DFT results

silver impurity at the CSL Σ3 (112)[1-10] symmetric tilt boundary in face-centred cubic rhodium, Rh substitutional site, 1.4 Å off the boundary plane, 1 solute/0.71 nm²
functional: r²SCAN
remark: this method missed its lab check
segregation energy relative to a substitutional site in bulk Rh (negative = favorable segregation): -0.03 eV